a-InGaZnO4 model prepared by cooling at 270 K/ps, Zn atom (bonded to 4 O; 2.91 Å from the defect) at interstitial H (charge +1; as a hydroxyl; nearest metals Ga at 2.4 Å, In at 2.6 Å, In at 2.8 Å, Zn at 2.9 Å and Ga at 3.1 Å)
functional: r2SCAN
remark: such values missed their lab check; a learned potential made the glass
C_Q(⁶⁷Zn): 24.8 MHz
η (EFG): 0.48

Cu4SrAs2 (R-3m), r2SCAN-relaxed structure
functional: PBEsol
average Fermi velocity: 5.44 ×10⁵ m/s

La-doped m-Hf0.5Zr0.5O2 (P21/c), 6.25 cat% La, with 1.56% compensating O vacancies, in-plane cell vectors of the polar phase's (001) plane scaled by -1% biaxial strain, own orientation of lowest energy, one special quasi-random Hf15Zr15La2O63 cell
functional: r²SCAN+rVV10
cell volume normalised by the number of cation sites: 34.51 Å3
average in-plane normal stress, (σ_1 + σ_2)/2, tension positive: -4.8 GPa

SiO2/Si0.75Ge0.25(001) stack with the Si0.75Ge0.25 coherently strained to silicon, O atom (bonded to 2 Si at 1.63 to 1.65 Å with an angle of 132°; 3.3 Å from the defect's centre; 1.8 Å into the amorphous SiO2 from the interface) at an O vacancy (charge 0; 0.3 Å into the Si0.75Ge0.25 from the interface) in a stack
functional: r²SCAN ΔSCF on HSE06 geometries
remark: atoms' shifts narrowly missed their lab check; one small model of the interface; the alloy is an ordered stand-in
O 1s core-level shift relative to the same atom in the defect-free structure: 0.03 eV

amorphous In-Zn oxide (In:Zn = 1:5), In atom (bonded to 6 O; 3.94 Å from the defect) at interstitial H (charge -1; as H on metal; nearest metals Zn at 1.7 Å, Zn at 1.7 Å, In at 2.7 Å, In at 3.0 Å and Zn at 3.0 Å)
functional: LAK on r²SCAN geometries
remark: such values missed their lab check, which had only other elements; a learned potential made the glass; usually not the lowest form at this charge
quadrupole coupling constant C_Q of ¹¹⁵In: 145 MHz

β-Si3N4(0001) with 6.0 F and 6.0 NH per nm², etch step (*N)2SiF2 + HF(g) → (*N)SiF3 + *NH (HF breaking the Si-N back bond; once the site has reacted with 1 HF; the site also has a dative bond to *NH2), 1.50 nm² cell
functional: HSE06-D3(BJ)//r²SCAN+rVV10 with a ωB97M-V cluster correction
remark: r2SCAN+rVV10 missed its lab check on barriers
energy of the transition state with respect to the infinitely separated reactants: 0.73 eV

Y in place of Hf paired with a vacancy of O at the 180° domain wall on (010) in polar orthorhombic (Pca21) Hf0.5Zr0.5O2, with the tetragonal pattern reversed and the polar layers in register, which is locally Pbca, cations ordered in planes that alternate along c, charge +1, defect at (0, 0, 0) and (0.25, -0.25, -0.25) of the non-polar parent's cell, 3-fold O site, one defect per 53 Å² of wall
functional: r²SCAN+rVV10
remark: not checked against measurements; the defect partly reverses its neighbours; the defect changes its form as the wall passes; the defect's form is only metastable; uncorrected for its images' field, which can attract the wall
absolute value of the defect energy difference between the two domains: 0.137 eV

glassy SiO2, one NH3 molecule, transition-state structure in the ring of 9 Si and 9 O forming one cell's limiting constriction, whose centre lies 2.48 Å from the nearest atom of the undistorted network, shortest contact 2.27 Å from guest H to host O
functional: r²SCAN+rVV10
remark: a learned potential made the glass
net charge of the molecule from Bader analysis: 0.02 e
length of the molecule's longest bond: 1.019 angstrom
max. glass-atom displacement: 0.36 angstrom
glass-network distortion energy ΔE_dist: 0.14 eV